Computed values

Li2MgSnS4 [Pna21] was studied in r²SCAN, where its formation energy per atom equals -1.2 eV per atom.
Within r²SCAN, tetragonal MnHgCs2Cl6 [P4/mbm] is found to have a formation energy per atom of -1.7 eV per atom.
Within GGA-PBE, orthorhombic InAuBa [Pnma] is found to have a formation energy per atom of -0.6 eV per atom.
tetragonal Sc2Ca2CAs2 [I4/mmm] was studied in r²SCAN, where its formation energy per atom equals -1.2 eV per atom.
In experiments on KS (P-62m), the formation enthalpy is -432.2 kJ/mol for K2S2, or -1.12 eV/atom (298 K). Within r²SCAN, hexagonal dipotassium disulfide [P-62m] is found to have a formation energy per atom of -1.1 eV per atom.
monoclinic Mn2ZnS3 [Cm] was studied in r2SCAN+rVV10, where its formation energy per atom equals -1.0 eV per atom.
trigonal YbTm2CO2 [P-3m1] was studied in r²SCAN, where its formation energy per atom equals -2.4 eV per atom.
Within r²SCAN, monoclinic AgRbF4 [C2/m] is found to have a formation energy per atom of -1.9 eV per atom.
Within r²SCAN, cubic IrCu6O8Cl [Fm-3m] is found to have a formation energy per atom of -0.8 eV per atom.
Within r2SCAN+rVV10, tetragonal CdAg2SiPo4 [I-4] is found to have a formation energy per atom of 0.0 eV per atom.
tetragonal Hg2CeF8 [I-42m] was studied in r2SCAN+rVV10, where its formation energy per atom equals -2.7 eV per atom.
rhombohedral RuZr2I2 [R-3m] was studied in r2SCAN+rVV10, where its formation energy per atom equals -0.7 eV per atom.
orthorhombic PtZn2O4 [Imma] was studied in GGA-PBE, where its formation energy per atom equals -1.0 eV per atom.
Within GGA-PBEsol, cubic Cu3Ni12Co8B6 [Fm-3m] is found to have a formation energy per atom of -0.2 eV per atom.
Within r²SCAN, rhombohedral LuTi3B4O12 [R32] is found to have a formation energy per atom of -2.9 eV per atom.
When Se (amorphous) is measured, the formation enthalpy is 5 kJ/mol (relative to trigonal Se). Within GGA-PBE, rhombohedral selenium [R-3] is found to have a formation energy per atom of 0.0 eV per atom.
tetragonal Al2HgTe4 [I-4] was studied in GGA-PBE, where its formation energy per atom equals -0.4 eV per atom.
Within r²SCAN, orthorhombic Ca2SiB7 [Pmc21] is found to have a formation energy per atom of -0.5 eV per atom.
FeVReO7 [R3] was studied in r2SCAN+U, where its formation energy per atom equals -1.9 eV per atom.
Within r2SCAN+U, BaFe2O4 [F-43m] is found to have a formation energy per atom of -1.9 eV per atom.
RbPF6 [R-3m] was studied in GGA-PBE, where its formation energy per atom equals -2.8 eV per atom.
hexagonal SnZn3Cs2Sb4 [P-6m2] was studied in r²SCAN, where its formation energy per atom equals -0.2 eV per atom.
Within r2SCAN+rVV10, CuSeO4·H2O [P-1] is found to have a formation energy per atom of -0.9 eV per atom.
orthorhombic Ti3OS [Pnma] (nonmagnetic calculation) was studied in GGA-PBE, where its formation energy per atom equals -1.6 eV per atom.